Simulation summary

crystal	case	method	remark	result
hydroxylated m-HfO2(-111) with terminal and bridging OH coverages of 2.3 and 2.3 nm⁻²	Br atom (in Br3Hf; bonded to Hf) of reacted HfBr4 (split into Br3Hf (on Hf and O) and Br (on Hf)), θ = 0.76 nm⁻²	r²SCAN+rVV10	other products may be lower	bond length Br-Hf 2.50 Å; height above the adsorbate-free surface's top heavy atom 2.7 Å
Si0.5Ge0.5(100)-2×1 with 1 ML of H (one on every dimer atom)	Br atom (bonded to Hf; one of 4 alike) of intact adsorbed HfBr4, θ = 0.82 nm⁻²	r²SCAN+rVV10	one random arrangement of the alloy	bond length Br-Hf 2.47 Å; height above the adsorbate-free surface's top heavy atom 3.7 Å
a-Al2O3 with OH coverage of 7.2 nm⁻²	Br atom (bonded to Hf; one of 3 alike) of intact adsorbed HfBr4, θ = 0.90 nm⁻²	r²SCAN+rVV10	one small patch, and a learned potential made the glass; the surface is metastable, as it has a lower form; a bond of the surface opens	bond length Br-Hf 2.54 Å; height above the adsorbate-free surface's top heavy atom 2.6 Å
Ru(0001)-p(2×2)-O (θ = 1/4, hcp sites)	Br atom (bonded to Hf, and to Ru of the surface) of intact adsorbed HfBr4, θ = 0.99 nm⁻²	r²SCAN+rVV10	partly dissociated, with a bond stretched by over 18%; a bond of the surface opens	bond length Br-Hf 2.64 Å; bond length Br-Ru (to the surface) 2.63 Å; height above the adsorbate-free surface's top heavy atom 1.4 Å
clean (110) surface of molybdenum	Br atom (bonded to Hf, and to 3 Mo of the surface; one of 2 alike) of intact adsorbed HfBr4, θ = 0.89 nm⁻²	r²SCAN+rVV10	partly dissociated, with a bond stretched by over 18%	bond length Br-Hf 2.97 Å; shortest bond length Br-Mo (to the surface) 2.69 Å; longest bond length Br-Mo (to the surface) 2.92 Å; height above the adsorbate-free surface's top heavy atom 2.2 Å